Computed values

Task: estimate the r²SCAN shifted to the HSE06 gap result for Na2Be2F7 (C2/m).
Answer: n∞ 1.39, high-frequency dielectric constant ε∞ 1.92, refractive index at a wavelength of 589 nm 1.43, Δn(λ → ∞) 0.250, birefringence (λ = 589 nm) 0.323 and Abbe number (νd) 10

Task: estimate the r²SCAN shifted to the HSE06 gap result for CsBaInF6 (Imma).
Answer: n∞ 1.46, high-frequency dielectric constant ε∞ 2.14, refractive index at a wavelength of 589 nm 1.47, Δn(λ → ∞) 0.012, birefringence (λ = 589 nm) 0.013 and Abbe number (νd) 82

Task: estimate the r²SCAN+rVV10 shifted to the HSE06 gap result for C3H6P2O3 (Pmn2_1).
Answer: n∞ 1.70, high-frequency dielectric constant ε∞ 2.88, refractive index at a wavelength of 589 nm 1.72, Δn(λ → ∞) 0.026, birefringence (λ = 589 nm) 0.026 and Abbe number (νd) 43

Task: estimate the r²SCAN shifted to the HSE06 gap result for K2TlPu3O12 (R-3m).
Answer: n∞ 2.27, high-frequency dielectric constant ε∞ 5.15, refractive index at a wavelength of 589 nm 2.57, Δn(λ → ∞) 0.193, birefringence (λ = 589 nm) 0.485 and energy at which direct absorption first reaches 1 per micrometre 2.43 eV

Q: What does r²SCAN shifted to the HSE06 gap give for Ag4ScF7 (C2/m)?
A: The n∞ is 1.72, the high-frequency dielectric constant ε∞ is 2.96, the refractive index at a wavelength of 589 nm is 1.76, the Δn(λ → ∞) is 0.065, the birefringence (λ = 589 nm) is 0.071 and the energy at which direct absorption first reaches 1 per micrometre is 3.14 eV.

Task: estimate the r²SCAN shifted to the HSE06 gap result for Nd3NiGaS7 (P6_3).
Answer: n∞ 2.48, high-frequency dielectric constant ε∞ 6.17, refractive index at a wavelength of 589 nm 2.61, Δn(λ → ∞) 0.027, birefringence (λ = 589 nm) 0.052 and Abbe number (νd) 14

Q: What does r²SCAN shifted to the HSE06 gap give for TlCr2PaO8 (C2/m)?
A: The n∞ is 2.03, the high-frequency dielectric constant ε∞ is 4.12, the refractive index at a wavelength of 589 nm is 2.20, the Δn(λ → ∞) is 0.101, the birefringence (λ = 589 nm) is 0.129 and the energy at which direct absorption first reaches 1 per micrometre is 2.35 eV.

Q: What does r²SCAN+rVV10 shifted to the HSE06 gap give for FrAuBr3 (I4/mmm)?
A: The n∞ is 3.14, the high-frequency dielectric constant ε∞ is 9.87, the Δn(λ → ∞) is 1.440, the birefringence (λ = 589 nm) is 0.991, the energy at which direct absorption first reaches 1 per micrometre is 0.91 eV and the calculated offset of the absorption onset above the band gap is 0.04 eV.

Task: estimate the r²SCAN shifted to the HSE06 gap result for Rb3TcF8 (P6_3mc).
Answer: n∞ 1.55, high-frequency dielectric constant ε∞ 2.39, refractive index at a wavelength of 589 nm 1.56, Δn(λ → ∞) 0.004, birefringence (λ = 589 nm) 0.005 and Abbe number (νd) 50

Task: estimate the r²SCAN+rVV10 shifted to the HSE06 gap result for SrTe2F10 (C2/c).
Answer: n∞ 1.64, high-frequency dielectric constant ε∞ 2.70, refractive index at a wavelength of 589 nm 1.66, Δn(λ → ∞) 0.083, birefringence (λ = 589 nm) 0.089 and Abbe number (νd) 48

Q: What does r²SCAN+U shifted to the HSE06 gap give for CuCoTeO6 (Pc)?
A: The n∞ is 2.62, the high-frequency dielectric constant ε∞ is 6.84, the refractive index at a wavelength of 589 nm is 3.11, the Δn(λ → ∞) is 0.096, the birefringence (λ = 589 nm) is 0.073 and the energy at which direct absorption first reaches 1 per micrometre is 2.26 eV.

Q: What does r²SCAN shifted to the HSE06 gap give for magnesium zirconate (R-3)?
A: The n∞ is 1.93, the high-frequency dielectric constant ε∞ is 3.71, the refractive index at a wavelength of 589 nm is 1.96, the Δn(λ → ∞) is 0.100, the birefringence (λ = 589 nm) is 0.107 and the Abbe number (νd) is 44.

Task: estimate the r²SCAN shifted to the HSE06 gap result for CsKHgO2 (I4mm).
Answer: n∞ 1.80, high-frequency dielectric constant ε∞ 3.25, refractive index at a wavelength of 589 nm 1.85, Δn(λ → ∞) 0.319, birefringence (λ = 589 nm) 0.368 and Abbe number (νd) 23

Task: estimate the r²SCAN+rVV10 shifted to the HSE06 gap result for Na2Ag2HgCl6 (C2/m).
Answer: n∞ 1.92, high-frequency dielectric constant ε∞ 3.70, refractive index at a wavelength of 589 nm 1.99, Δn(λ → ∞) 0.054, birefringence (λ = 589 nm) 0.094 and Abbe number (νd) 16

Task: estimate the r²SCAN+rVV10 shifted to the HSE06 gap result for K3TlCe2Se6 (C2/m).
Answer: n∞ 2.59, high-frequency dielectric constant ε∞ 6.70, refractive index at a wavelength of 589 nm 3.28, Δn(λ → ∞) 0.384, birefringence (λ = 589 nm) 0.766 and energy at which direct absorption first reaches 1 per micrometre 1.34 eV

Task: estimate the r²SCAN+rVV10 shifted to the HSE06 gap result for C8H12N2O8Zn (P2_1/c).
Answer: n∞ 1.73, high-frequency dielectric constant ε∞ 3.00, refractive index at a wavelength of 589 nm 1.78, Δn(λ → ∞) 0.298, birefringence (λ = 589 nm) 0.332 and Abbe number (νd) 21

Q: What does r²SCAN+rVV10 shifted to the HSE06 gap give for Nb(O2)F5 (Imm2)?
A: The n∞ is 1.53, the high-frequency dielectric constant ε∞ is 2.34, the refractive index at a wavelength of 589 nm is 1.55, the Δn(λ → ∞) is 0.010, the birefringence (λ = 589 nm) is 0.012 and the Abbe number (νd) is 49.

Q: What does r²SCAN shifted to the HSE06 gap give for La2(CN2)NI (Cmmm)?
A: The n∞ is 2.28, the high-frequency dielectric constant ε∞ is 5.18, the refractive index at a wavelength of 589 nm is 2.37, the Δn(λ → ∞) is 0.136, the birefringence (λ = 589 nm) is 0.141 and the energy at which direct absorption first reaches 1 per micrometre is 3.26 eV.

Q: What does r²SCAN shifted to the HSE06 gap + spin-orbit coupling give for BiGeSbO6 (P312)?
A: The n∞ is 2.14, the high-frequency dielectric constant ε∞ is 4.57, the refractive index at a wavelength of 589 nm is 2.22, the Δn(λ → ∞) is 0.014, the birefringence (λ = 589 nm) is 0.022 and the Abbe number (νd) is 19.

Q: What does r²SCAN+U shifted to the HSE06 gap give for RbLiUCl5 (C2/c)?
A: The n∞ is 1.65, the high-frequency dielectric constant ε∞ is 2.73, the refractive index at a wavelength of 589 nm is 1.69, the Δn(λ → ∞) is 0.007, the birefringence (λ = 589 nm) is 0.012 and the Abbe number (νd) is 17.

Q: What does r²SCAN+rVV10 shifted to the HSE06 gap give for C24H24FeN6O2S2 (P-1)?
A: The n∞ is 1.85, the high-frequency dielectric constant ε∞ is 3.43, the refractive index at a wavelength of 589 nm is 2.00, the Δn(λ → ∞) is 0.548, the birefringence (λ = 589 nm) is 0.728 and the energy at which direct absorption first reaches 1 per micrometre is 2.22 eV.

Task: estimate the r²SCAN+U shifted to the HSE06 gap result for Cu2FeF9 (P-3m1).
Answer: n∞ 1.93, high-frequency dielectric constant ε∞ 3.72, refractive index at a wavelength of 589 nm 2.11, Δn(λ → ∞) 0.023, birefringence (λ = 589 nm) 0.045 and Abbe number (νd) 5.7

Q: What does r²SCAN+rVV10 shifted to the HSE06 gap give for C5H7N3O2 (P-1)?
A: The n∞ is 1.70, the high-frequency dielectric constant ε∞ is 2.88, the refractive index at a wavelength of 589 nm is 1.73, the Δn(λ → ∞) is 0.329, the birefringence (λ = 589 nm) is 0.360 and the Abbe number (νd) is 34.

Q: What does r²SCAN shifted to the HSE06 gap give for silica (Cmc2_1)?
A: The n∞ is 1.40, the high-frequency dielectric constant ε∞ is 1.97, the refractive index at a wavelength of 589 nm is 1.41, the Δn(λ → ∞) is 0.002, the birefringence (λ = 589 nm) is 0.002 and the Abbe number (νd) is 88.
Experimentally, SiO2 (amorphous) has a refractive index of 1.458 (fibre core) and an electronic permittivity of 2.25. Experimentally, SiO2 (phase not stated) has a size of the birefringence of 0.009.